First-principles data

cubic Rh (Fm-3m), foreign Mn atom on the (111) crystal face, close-packed B step (triangular riser) of the non-reconstructed (332) vicinal face, 12.3 Å terrace width, Mn line density 1 per 8.0 Å of step / GGA-PBEsol (remark: the same calculation in r2SCAN+rVV10 missed its lab check) / binding energy to the step (from its best terrace site to its best step site, positive if it gathers at steps): 0.19 eV / change in the step energy per length (on moving the Mn from the terrace to the step): -24 meV/Å / log10 of the ratio of its best step site's occupancy to its best terrace site's (dilute Boltzmann estimate at 25 °C): 3.3 / log10 of the ratio of its best step site's occupancy to its best terrace site's (dilute Boltzmann estimate at 200 °C): 2.1 / log10 of the ratio of its best step site's occupancy to its best terrace site's (dilute Boltzmann estimate at 400 °C): 1.5
Al (Fm-3m), solute In on the (111) surface, unreconstructed, with the B step (close-packed, with a triangular microfacet), on the vicinal (332) surface with terraces 13.1 Å wide, one In per 8.5 Å of step / RPBE on rescaled PBEsol geometries (remark: the same calculation in r2SCAN+rVV10 missed its lab check) / binding energy to the step (from its best terrace site to its best step site, positive if it gathers at steps): 0.31 eV / change in the step energy per length (on moving the In from the terrace to the step): -36 meV/Å / log10 of the ratio of its best step site's occupancy to its best terrace site's (dilute Boltzmann estimate at 25 °C): 5.2 / log10 of the ratio of its best step site's occupancy to its best terrace site's (dilute Boltzmann estimate at 200 °C): 3.3 / log10 of the ratio of its best step site's occupancy to its best terrace site's (dilute Boltzmann estimate at 400 °C): 2.3
Mo (Im-3m), solute Pd on the (110) surface, unreconstructed, with the step along [1-11], on the vicinal (5 4 -1) surface with terraces 11.5 Å wide, one Pd per 8.1 Å of step / GGA-PBEsol (remark: the same calculation in r2SCAN+rVV10 missed its lab check) / binding energy to the step (from its best terrace site to its best step site, positive if it gathers at steps): 0.30 eV / change in the step energy per length (on moving the Pd from the terrace to the step): -37 meV/Å / log10 of the ratio of its best step site's occupancy to its best terrace site's (dilute Boltzmann estimate at 25 °C): 5.1 / log10 of the ratio of its best step site's occupancy to its best terrace site's (dilute Boltzmann estimate at 200 °C): 3.2 / log10 of the ratio of its best step site's occupancy to its best terrace site's (dilute Boltzmann estimate at 400 °C): 2.3